Computed values

## monoclinic P21/c Hf$_{0.5}$Zr$_{0.5}$O$_2$ co-doped with La (3.12%) and Ta (3.12%) on the cation sublattice, σ = 0, single SQS configuration, Hf$_{15}$Zr$_{15}$LaTaO$_{64}$
r2SCAN+rVV10 results
remark: not checked against measurements
relative energy (polar Pca2_1 phase = 0): -29.8 meV per formula unit

## a regular Si-N bond near the interface of Si3N4 on the polar faces of GaN, 1.1 Å into the amorphous Si3N4 from interface 2, the N face, (000-1), of GaN against Si3N4, total charge 0, reaction: Si-N + HF → Si-F + H-N
RPBE + transition-state theory with a kT/h prefactor results
remark: one path at one site in one model; the bonds that change differ from those named; may include a change elsewhere in the stack; not checked against measurements
log10(k$_f$/s⁻¹) with zero-point energy correction at 125 °C: -27.1
log10(k$_f$/s⁻¹) with zero-point energy correction at 400 °C: -10.5
log10(k$_{reverse}$ [s⁻¹]) at 125 °C, incl. ZPE: -23.1
log10(k$_{reverse}$ [s⁻¹]) at 400 °C, incl. ZPE: -8.1

## gas-phase oxidative addition Ir(C2H4)Cp + CH3OH → IrH(C2H4)(CH3O)Cp
ωB97M-V//ωB97X-D3(BJ) results
Eckart tunneling correction factor for the highest transition state at 100 °C: 1
Eckart tunneling correction factor for the highest transition state at 200 °C: 1
Eckart tunneling correction factor for the highest transition state at 300 °C: 1
Eckart tunneling correction factor for the highest transition state at 400 °C: 1

## the aqueous cleavage of the Ge-N bond of Ge(OH)3-NHGe(OH)3 (a cluster model of the oxidised surface of a nitride of Ge) by OH⁻, 3 further explicit waters, etchant at 1 mol/L, associative path
ωB97M-V/SMD//B3LYP-D4 results
remark: this method missed its lab check
Gibbs energy change ΔG for forming the prereaction complex from the separated reactants at 25 °C: -14.0 kJ/mol
ΔG at 25 °C from the separated reactants to the first transition state (Ge–O bond formation with hydrogen transfer): 5.6 kJ/mol
ΔG(INT1, adduct) at 25 °C relative to separated reactants: -18.5 kJ/mol
free energy of the hydrogen-transfer transition state TS2 with respect to the isolated reactants at 25 °C: 10.3 kJ/mol
G$_{rel}$ of intermediate 2 (adduct, 25 °C, reference: reactants at infinite separation): -15.6 kJ/mol
ΔG(separated reactants → H-transfer TS3) at 25 °C: -3.2 kJ/mol